Calculated properties

Ti2CSn MAX phase by GGA-PBEsol -> E_form -0.83 eV atom⁻¹
Sr3HfSnO7 (I4mm) by SevenNet-l3i5 (machine-learned potential) -> E_form -2.79 eV atom⁻¹
Ta4CN2 (I4/mmm, no. 139) by r2SCAN meta-GGA -> E_form -0.92 eV atom⁻¹
Ga2TeSe (P-6m2, no. 187), P-6m2 order with 35% unlike pairs by PBEsol+D3 (remark: doubtful: it includes the strain energy of another functional's geometry) -> E_form -0.42 eV atom⁻¹